[LDA (VWN)] HfPd₂Al [I4/mmm] (remark: doubtful: it includes the strain energy of another functional's geometry): energy relative to the Fm-3m structure = 0.11 meV/atom